the aqueous conversion of [MnCl3(H2O)2]⁻ (trigonal bipyramidal, sextet) to [MnCl3(H2O)3]⁻ (octahedral, sextet), balanced by liquid water by r2SCAN-D4/SMD//B3LYP-D4 with no outer waters (remark: not checked against measurements) -> standard Gibbs energy change at 25 °C 14.8 kJ mol⁻¹
aqueous conversion of [Cu(NO3)2(H2O)4] (octahedral, doublet, ligand bound by 2 O) to [Cu(NO3)2(H2O)3] (square pyramidal, doublet, ligand bound by 2 O), balanced by liquid water; ligand, in any protonation state: nitrate by LC-ωPBE-D3(BJ)/SMD//B3LYP-D4 with no outer waters (remark: not checked against measurements) -> standard Gibbs energy change at 25 °C -13.4 kJ mol⁻¹
aqueous conversion of [Ta(C2H3O2)(OH)5]⁻ (octahedral, singlet, ligand bound by 1 carboxyl O) to [Ta(C2H3O2)(OH)5]⁻ (pentagonal bipyramidal, singlet, ligand bound by 2 carboxyl O), ligand, in any protonation state: acetate by ωB97M-V/SMD//B3LYP-D4 with 12 explicit outer waters and a learned potential's vibrations (remark: not checked against measurements; unsure by about 10 kJ/mol) -> standard Gibbs energy change at 25 °C 30.0 kJ mol⁻¹
aqueous conversion of [NiF3(H2O)3]⁻ (octahedral, triplet) to [NiF3(H2O)2]⁻ (square pyramidal, triplet), balanced by liquid water by r2SCAN-D4/SMD//B3LYP-D4 with no outer waters (remark: not checked against measurements) -> standard Gibbs energy change at 25 °C 12.0 kJ mol⁻¹
aqueous conversion of [Ti(C2H4NO2)2(OH)2] (distorted octahedral, singlet, ligand bound by 2 amine N and 2 carboxyl O) to [TiO(C2H4NO2)2] (square pyramidal, singlet, ligand bound by 2 amine N and 2 carboxyl O), balanced by liquid water; ligand, in any protonation state: glycinate by r2SCAN-D4/SMD//B3LYP-D4 with no outer waters (remark: not checked against measurements) -> standard Gibbs energy change at 25 °C 32.3 kJ mol⁻¹
the aqueous conversion of [Zn(C7H5O2)(H2O)5]⁺ (octahedral, singlet, ligand bound by 1 carboxyl O) to [Zn(C7H5O2)(H2O)3]⁺ (trigonal bipyramidal, singlet, ligand bound by 2 carboxyl O), balanced by liquid water; ligand, in any protonation state: benzoate by PBE0-D3(BJ)/SMD//B3LYP-D4 with no outer waters (remark: not checked against measurements) -> standard Gibbs energy change at 25 °C 4.4 kJ mol⁻¹
the aqueous conversion of [Co(C2H3O2)(OH)(H2O)4] (octahedral, quartet, ligand bound by 1 carboxyl O) to [Co(C2H3O2)(OH)(H2O)3] (trigonal bipyramidal, quartet, ligand bound by 1 carboxyl O), balanced by liquid water; ligand, in any protonation state: acetate by ωB97M-V/SMD//B3LYP-D4 with no outer waters (remark: not checked against measurements) -> standard Gibbs energy change at 25 °C -0.3 kJ mol⁻¹
aqueous conversion of [Cu(CHO2)(H2O)5]⁺ (octahedral, doublet, ligand bound by 1 carboxyl O) to [Cu(CHO2)(H2O)3]⁺ (square planar, doublet, ligand bound by 1 carboxyl O), balanced by liquid water; ligand, in any protonation state: formate by ωB97M-V/SMD//B3LYP-D4 with no outer waters (remark: not checked against measurements) -> standard Gibbs energy change at 25 °C 13.2 kJ mol⁻¹
aqueous conversion of [Cu(CH4N2O)(H2O)5]²⁺ (octahedral, doublet, ligand bound by 1 carbonyl O) to [Cu(CH4N2O)(H2O)4]²⁺ (square pyramidal, doublet, ligand bound by 1 carbonyl O), balanced by liquid water; ligand, in any protonation state: urea by ωB97M-V/SMD//B3LYP-D4 with no outer waters (remark: not checked against measurements) -> standard Gibbs energy change at 25 °C 8.0 kJ mol⁻¹
aqueous conversion of [RuOF4(H2O)] (octahedral, triplet) to [RuOF4(H2O)] (octahedral, singlet) by ωB97M-V/SMD//B3LYP-D4 with no outer waters (remark: not checked against measurements) -> standard Gibbs energy change at 25 °C -11.6 kJ mol⁻¹
aqueous conversion of [Ni(C3H4N2)(OH)(H2O)4]⁺ (octahedral, triplet, ligand bound by 1 ring N, protonated at ring N) to [Ni(C3H3N2)(H2O)5]⁺ (octahedral, triplet, ligand bound by 1 ring N), balanced by liquid water; ligand, in any protonation state: pyrazole by r2SCAN-D4/SMD//B3LYP-D4 with no outer waters (remark: not checked against measurements) -> standard Gibbs energy change at 25 °C -2.0 kJ mol⁻¹
the aqueous conversion of [Cu(C3H4N2)2(H2O)4]²⁺ (octahedral, doublet, ligand bound by 2 ring N, protonated at ring N ×2) to [Cu(C3H4N2)2(H2O)3]²⁺ (square pyramidal, doublet, ligand bound by 2 ring N, protonated at ring N ×2), balanced by liquid water; ligand, in any protonation state: pyrazole by ωB97M-V/SMD//B3LYP-D4 with 12 explicit outer waters and a learned potential's vibrations (remark: not checked against measurements; unsure by about 10 kJ/mol) -> standard Gibbs energy change at 25 °C 8.0 kJ mol⁻¹
the aqueous conversion of [Cu(C3H2O4)(H2O)3] (square pyramidal, doublet, ligand bound by 2 carboxyl O) to [Cu(C3H2O4)(H2O)4] (octahedral, doublet, ligand bound by 2 carboxyl O), balanced by liquid water; ligand, in any protonation state: malonate by LC-ωPBE-D3(BJ)/SMD//B3LYP-D4 with no outer waters (remark: not checked against measurements) -> standard Gibbs energy change at 25 °C 8.4 kJ mol⁻¹
aqueous conversion of [Ru(C6H4O2)2(H2O)2]⁻ (octahedral, doublet, ligand bound by 4 phenolic O) to [Ru(C6H4O2)(C6H5O2)(OH)(H2O)2]⁻ (octahedral, doublet, ligand bound by 3 phenolic O, protonated at phenolic O), balanced by liquid water; ligand, in any protonation state: catecholate by r2SCAN-D4/SMD//B3LYP-D4 with no outer waters (remark: not checked against measurements) -> standard Gibbs energy change at 25 °C 28.5 kJ mol⁻¹
aqueous conversion of [Ce(C6H5O2)(H2O)7]²⁺ (capped square antiprismatic, doublet, ligand bound by 1 phenolic O and 1 phenolic OH, protonated at coordinated phenolic O) to [Ce(C6H5O2)(H2O)6]²⁺ (square antiprismatic, doublet, ligand bound by 1 phenolic O and 1 phenolic OH, protonated at coordinated phenolic O), balanced by liquid water; ligand, in any protonation state: catecholate by PBE0-D3(BJ)/SMD//B3LYP-D4 with no outer waters (remark: not checked against measurements) -> standard Gibbs energy change at 25 °C -9.4 kJ mol⁻¹
aqueous conversion of [Ti(C4H3O6)(OH)3(H2O)]²⁻ (distorted octahedral, singlet, ligand bound by 1 alcohol O and 1 carboxyl O, protonated at alcohol O) to [Ti(C4H3O6)(OH)3]²⁻ (octahedral, singlet, ligand bound by 1 alcohol O and 2 carboxyl O, protonated at alcohol O), balanced by liquid water; ligand, in any protonation state: L-tartrate by LC-ωPBE-D3(BJ)/SMD//B3LYP-D4 with no outer waters (remark: not checked against measurements) -> standard Gibbs energy change at 25 °C -17.4 kJ mol⁻¹